Computed values

Mo₂Te₃S (space group P3m1) by r2SCAN+rVV10 -> nearest neighbours (Mo–S) 2.46 Å, nearest neighbours (Mo–Te) 2.70 Å